When a (010) slab of Mo2W4C3 (Cm) (4.5 Å film) is calculated with DFT (PBEsol), the near-Fermi-level density of states (DOS, window half-width ≈ 0.2 eV) is 0.895 states/eV per atom.
We ran MS1 on a (100) slab of Cu3Ni4Ti (I4/mmm) (9.1 Å film) and found that its near-Fermi-level density of states (DOS, window half-width ≈ 0.2 eV) is 0.645 states/eV per atom.
When GaTa4GeC2 (P-6m2) is calculated with DFT (PBEsol), the near-Fermi-level density of states (DOS, window half-width ≈ 0.2 eV) is 0.369 states/eV per atom, the Hill shear modulus is 107.3 GPa, the E_Hill is 275.9 GPa, the stiffness matrix element C11 is 320.8 GPa, the stiffness matrix element C12 is 142.2 GPa and the stiffness matrix element C13 is 177.2 GPa.
When a (100) slab of CuBa2N2 (I4/mmm) (6.0 Å film) is calculated with DFT (PBEsol), the near-Fermi-level density of states (DOS, window half-width ≈ 0.2 eV) is 0.555 states/eV per atom.
When a (100) slab of Co2SrGeN (Cmcm) (7.8 Å film) is calculated with DFT (PBEsol), the near-Fermi-level density of states (DOS, window half-width ≈ 0.2 eV) is 0.799 states/eV per atom.
We ran hybrid DFT (HSE06) on the (100) surface of CrB-type NbB (Cmcm) (6.6 Å film) and found that its near-Fermi-level density of states (DOS, window half-width ≈ 0.2 eV) is 0.513 states/eV per atom.
When a (311) slab of L12 Co3Ta (6.5 Å film) is calculated with optB88-vdW, the near-Fermi-level density of states (DOS, window half-width ≈ 0.2 eV) is 1.157 states/eV per atom, the spin polarisation near the Fermi level is -48.90 % and the largest atomic spin magnetic moment is 1.413 μ_B.
When a (110) slab of Al5CuMn4 (P4/mmm) (3.9 Å film) is calculated with DFT (r2SCAN), the near-Fermi-level density of states (DOS, window half-width ≈ 0.2 eV) is 0.543 states/eV per atom, the spin polarisation near the Fermi level is -36.57 % and the largest atomic spin magnetic moment is 3.896 μ_B.
We ran DFT (r2SCAN) on a (11-20) slab of Mn3N (P-6m2) (7.7 Å film) (remark: doubtful) and found that its near-Fermi-level density of states (DOS, window half-width ≈ 0.2 eV) is 0.401 states/eV per atom, its spin polarisation near the Fermi level is 50.96 % and its largest atomic spin magnetic moment is 4.186 μ_B.
When a (0001) slab of Sn3In (P63/mmc) (5.5 Å film) is calculated with WC (remark: doubtful), the near-Fermi-level density of states (DOS, window half-width ≈ 0.2 eV) is 0.524 states/eV per atom.
We ran DFT (r2SCAN) on the (010) surface of PtCu2Al (C2/m) (4.2 Å film) and found that its near-Fermi-level density of states (DOS, window half-width ≈ 0.2 eV) is 0.651 states/eV per atom.
When a (110) slab of PdRu4Si5 (P4/mmm) (8.3 Å film) is calculated with DFT-LDA, the near-Fermi-level density of states (DOS, window half-width ≈ 0.2 eV) is 0.427 states/eV per atom.